DFT results

BaIr2Ga2 (space group I4/mmm), (001) surface, another cut | GGA-PBE | E_surf: 0.9 J/m2